{"compound": "Mg2Cd5HgTe8", "space_group": "Cm", "system": "neutral Hg-on-Te antisite (site 1 of 6), 32-atom cell", "method": "r2SCAN", "average outward displacement of the defect's nearest neighbors [Å]": -0.069, "maximum host-atom displacement Δr_max [Å]": 1.206}
{"compound": "SrPd4Ag", "space_group": "F-43m, #216", "system": "neutral silver monovacancy, 24-atom cell", "method": "r2SCAN", "average outward displacement of the defect's nearest neighbors [Å]": 0.009, "maximum host-atom displacement Δr_max [Å]": 0.140}
{"compound": "PdNiAuIn", "space_group": "Pmmm, #47", "system": "neutral gold monovacancy, 32-atom cell", "method": "r2SCAN", "average outward displacement of the defect's nearest neighbors [Å]": -0.049, "maximum host-atom displacement Δr_max [Å]": 0.155}
{"compound": "Hf2Ni3CuAl2", "space_group": "P3m1, #156", "system": "neutral aluminum monovacancy (next to 6 Ni), 32-atom cell", "method": "r2SCAN", "average outward displacement of the defect's nearest neighbors [Å]": -0.003, "maximum host-atom displacement Δr_max [Å]": 0.046}
{"compound": "Nb5WC2N4", "space_group": "Imm2", "system": "neutral N vacancy (next to 6 Nb), 24-atom cell", "method": "r2SCAN", "average outward displacement of the defect's nearest neighbors [Å]": 0.023, "maximum host-atom displacement Δr_max [Å]": 0.035}
{"compound": "Sc3Te4", "space_group": "Pbam, #55", "system": "neutral tellurium monovacancy (4-fold site), 28-atom cell", "method": "r2SCAN", "average outward displacement of the defect's nearest neighbors [Å]": 0.033, "maximum host-atom displacement Δr_max [Å]": 0.059}
{"compound": "SnGe4S4Se", "space_group": "Cm", "system": "neutral S vacancy (site 4 of 4), 30-atom cell", "method": "r²SCAN+rVV10", "average outward displacement of the defect's nearest neighbors [Å]": 0.046, "maximum host-atom displacement Δr_max [Å]": 0.623}
{"compound": "Ca3Mg2Ga4", "space_group": "C2/m, #12", "system": "neutral calcium monovacancy (11-fold site), 27-atom cell", "method": "PBEsol", "average outward displacement of the defect's nearest neighbors [Å]": -0.339, "maximum host-atom displacement Δr_max [Å]": 1.404}
{"compound": "Sn3GeSi6", "space_group": "Cm, #8", "system": "neutral tin monovacancy (site 1 of 3), 30-atom cell", "method": "r2SCAN", "average outward displacement of the defect's nearest neighbors [Å]": -0.178, "maximum host-atom displacement Δr_max [Å]": 0.471}
{"compound": "ZrTi3V2Si6", "space_group": "Pm, #6", "system": "neutral antisite zirconium on the vanadium sublattice (next to 8 Si, 2 Ti and 2 V), 24-atom cell", "method": "r2SCAN", "average outward displacement of the defect's nearest neighbors [Å]": 0.072, "maximum host-atom displacement Δr_max [Å]": 0.184}
{"compound": "In6AlP2As5", "space_group": "Cm, #8", "system": "neutral indium monovacancy (site 3 of 6), 42-atom cell", "method": "r2SCAN", "average outward displacement of the defect's nearest neighbors [Å]": -0.304, "maximum host-atom displacement Δr_max [Å]": 0.329}
{"compound": "TiMo3S5Se3", "space_group": "Cm, #8", "system": "neutral antisite sulfur on the molybdenum sublattice (site 2 of 3), 24-atom cell", "method": "r²SCAN+D3(BJ)", "average outward displacement of the defect's nearest neighbors [Å]": 0.133, "maximum host-atom displacement Δr_max [Å]": 0.352}
{"compound": "Hf5ZrC3N3", "space_group": "P3m1, #156", "system": "neutral nitrogen monovacancy (site 1 of 3), 36-atom cell", "method": "r2SCAN", "average outward displacement of the defect's nearest neighbors [Å]": 0.074, "maximum host-atom displacement Δr_max [Å]": 0.086}
{"compound": "Al3B2P3As2", "space_group": "R3m, #160", "system": "neutral aluminum monovacancy (next to 4 P), 70-atom cell", "method": "r2SCAN", "average outward displacement of the defect's nearest neighbors [Å]": -0.294, "maximum host-atom displacement Δr_max [Å]": 0.335}
{"compound": "Cd3Zn4Se7", "space_group": "R3", "system": "neutral Zn vacancy (site 2 of 2), 42-atom cell", "method": "r2SCAN", "average outward displacement of the defect's nearest neighbors [Å]": -0.099, "maximum host-atom displacement Δr_max [Å]": 0.161}
{"compound": "In4Ga3Sb7", "space_group": "Imm2, #44", "system": "neutral gallium monovacancy (site 3 of 3), 28-atom cell", "method": "r2SCAN", "average outward displacement of the defect's nearest neighbors [Å]": -0.223, "maximum host-atom displacement Δr_max [Å]": 0.285}
{"compound": "InGa3N2As2", "space_group": "Pm", "system": "neutral Ga vacancy (site 1 of 3), 32-atom cell", "method": "r2SCAN", "remark": "doubtful: the result may have an error that comes from the set-up or the analysis", "average outward displacement of the defect's nearest neighbors [Å]": 0.126}
{"compound": "PdAu12Ag3", "space_group": "P4/mmm", "system": "neutral Au vacancy (site 5 of 5), 32-atom cell", "method": "r2SCAN", "average outward displacement of the defect's nearest neighbors [Å]": -0.039, "maximum host-atom displacement Δr_max [Å]": 0.077}
{"compound": "double perovskite Ba2EuNbO6", "space_group": "I4/m, #87", "system": "neutral oxygen monovacancy (6-fold site), 30-atom cell", "method": "PBEsol", "remark": "doubtful: a label or description may not fit the structure that was computed", "average outward displacement of the defect's nearest neighbors [Å]": 0.145}
{"compound": "Ba3Rh7B2", "space_group": "C2/m", "system": "neutral Rh vacancy (6-fold site), 36-atom cell", "method": "r2SCAN", "average outward displacement of the defect's nearest neighbors [Å]": 0.061, "maximum host-atom displacement Δr_max [Å]": 0.082}
{"compound": "YTa2Ni9", "space_group": "R-3m, #166", "system": "neutral tantalum monovacancy, 36-atom cell", "method": "r2SCAN", "average outward displacement of the defect's nearest neighbors [Å]": -0.013, "maximum host-atom displacement Δr_max [Å]": 0.221}
{"compound": "Al7P3As4", "space_group": "R3m, #160", "system": "neutral aluminum monovacancy (site 1 of 7), 56-atom cell", "method": "r2SCAN", "average outward displacement of the defect's nearest neighbors [Å]": -0.004, "maximum host-atom displacement Δr_max [Å]": 0.077}
{"compound": "cubic CdO2", "space_group": "Pa-3", "system": "neutral O vacancy, 24-atom cell", "method": "r2SCAN", "average outward displacement of the defect's nearest neighbors [Å]": -0.521, "maximum host-atom displacement Δr_max [Å]": 0.521}
{"compound": "La2Ir4Sn3Sb", "space_group": "P-4m2, #115", "system": "neutral tin monovacancy (4-fold site), 30-atom cell", "method": "r2SCAN", "average outward displacement of the defect's nearest neighbors [Å]": -0.034, "maximum host-atom displacement Δr_max [Å]": 0.118}
{"compound": "Cr2Ru", "space_group": "Fd-3m, #227", "system": "neutral antisite chromium on the ruthenium sublattice, 24-atom cell", "method": "r2SCAN", "average outward displacement of the defect's nearest neighbors [Å]": -0.006, "maximum host-atom displacement Δr_max [Å]": 0.014}
{"compound": "HfZrSbAs", "space_group": "P-6m2, #187", "system": "neutral antisite antimony on the zirconium sublattice, 32-atom cell", "method": "r2SCAN", "average outward displacement of the defect's nearest neighbors [Å]": 0.076, "maximum host-atom displacement Δr_max [Å]": 0.196}
{"compound": "NaLiSiH6", "space_group": "P312, #149", "system": "neutral antisite lithium on the silicon sublattice, 72-atom cell", "method": "r2SCAN", "remark": "doubtful: the result may have an error that comes from the set-up or the analysis", "average outward displacement of the defect's nearest neighbors [Å]": -0.259}
{"compound": "CaNiGa6", "space_group": "P4/mmm, #123", "system": "neutral gallium monovacancy (9-fold site), 32-atom cell", "method": "r2SCAN", "average outward displacement of the defect's nearest neighbors [Å]": -0.095, "maximum host-atom displacement Δr_max [Å]": 0.347}
{"compound": "Ra2LuMoO6", "space_group": "Fm-3m, #225", "system": "neutral antisite lutetium on the radium sublattice, 40-atom cell", "method": "r2SCAN", "average outward displacement of the defect's nearest neighbors [Å]": -0.141, "maximum host-atom displacement Δr_max [Å]": 0.143}
{"compound": "TaFe2Pb3O9", "space_group": "P-3m1, #164", "system": "neutral lead monovacancy (site 2 of 2), 30-atom cell", "method": "r2SCAN", "average outward displacement of the defect's nearest neighbors [Å]": 0.044, "maximum host-atom displacement Δr_max [Å]": 0.420}
{"compound": "Sr3Ti2AlO9", "space_group": "P-3m1, #164", "system": "neutral oxygen monovacancy (next to 2 Ti), 45-atom cell", "method": "r2SCAN", "average outward displacement of the defect's nearest neighbors [Å]": 0.176, "maximum host-atom displacement Δr_max [Å]": 0.178}
{"compound": "CdCrF6", "space_group": "R-3, #148", "system": "neutral antisite chromium on the cadmium sublattice, 32-atom cell", "method": "r2SCAN", "average outward displacement of the defect's nearest neighbors [Å]": -0.292, "maximum host-atom displacement Δr_max [Å]": 0.352}